[r²SCAN+rVV10] CsLiPbCl₆ (space group P312, trigonal): field gradient's asymmetry (Pb) = 0.00, field gradient Vzz (Cl) = 18.4 ×10²¹ V/m², field gradient's asymmetry (Cl) = 0.17, quadrupole coupling size (Cl) = 36.3 MHz, highest NQR line (Cl) = 18.2 MHz
[r²SCAN] Sc₂Pd₉Te (space group P4/mmm, tetragonal): energy of formation = -0.6 eV per atom
[r²SCAN+rVV10] NaY(IO3)4 (space group Cc): mean electron mass = 4.30 electron masses
[r²SCAN] GdPtF7 (space group P21/c): energy of formation = -2.8 eV per atom
[r²SCAN] BiAlO₃ (space group P2₁/c, monoclinic): theoretical least direct gap with spin-orbit coupling = 3.42 eV
[r²SCAN] K₂PtO₂ (space group Immm, orthorhombic): hole mass (along a) = 0.82 m_e, hole mass (along b) = 4.6 m_e
[r²SCAN] Ir₂InB (space group Imm2, orthorhombic): bulk modulus = 224 GPa
[r²SCAN] SrCrCoP2 (space group I-4m2): mean Bader charge (Sr) = 1.44 e, mean Bader charge (Cr) = 0.88 e, mean Bader charge (Co) = 0.09 e, mean Bader charge (P) = -1.20 e
[r²SCAN] AgCuS₄ (space group P2/c, monoclinic): absorption of a small sphere in water (400 to 700 nm) = 15 μm²/μm³, absorption of a small sphere in water (700 to 1350 nm) = 8.6 μm²/μm³
[r²SCAN] HfMn₂Ga₅ (space group I4/mmm, tetragonal): sizes of spin moments (with spin-orbit coupling, Mn) = 3.23 μB, net spin moment (with spin-orbit coupling) = 6.07 μB per formula unit
[r²SCAN+rVV10] Ta₄S₉Cl₈ (space group I4mm, tetragonal): electrons per atom (filled shells, Ta 5d) = 3.6, electrons per atom (filled shells, S 3p) = 4.2, band centre from the valence band top (filled shells, S 3p) = -4.04 eV, electrons per atom (filled shells, Cl 3p) = 5.3, band centre from the valence band top (filled shells, Cl 3p) = -3.05 eV
[r²SCAN] Sc₂Zn₃Ga₄ (space group Cmce, orthorhombic): absorption of a small sphere in water (400 to 700 nm) = 12 μm²/μm³, absorption of a small sphere in water (700 to 1350 nm) = 3.7 μm²/μm³
[r²SCAN] Gd₂Ru₂Ir₃B₄ (space group Fmmm, orthorhombic): quadrupole coupling size (Ru) = 73.4 MHz, highest NQR line (Ru) = 21.0 MHz, field gradient Vzz (B) = 0.91 ×10²¹ V/m², field gradient's asymmetry (B) = 0.63, quadrupole coupling size (B) = 0.895 MHz, highest NQR line (B) = 0.476 MHz
[r²SCAN+U] Na₂TlUCl₆ (space group R3, rhombohedral): electrons per atom (filled shells, Cl 3p) = 5.5, band centre from the valence band top (filled shells, Cl 3p) = -3.97 eV
[r²SCAN] RuMo₂S₄ (space group P1̄, triclinic), Ru-99 Mossbauer data: isomer shift against Ru metal (Ru) = -0.33 mm/s, quadrupole coupling (Ru) = -0.26 mm/s, field gradient Vzz (Ru) = -3.33 ×10²¹ V/m², field gradient's asymmetry (Ru) = 0.90
[r²SCAN] CaY3Ni14 (space group R3m): energy of formation = -0.3 eV per atom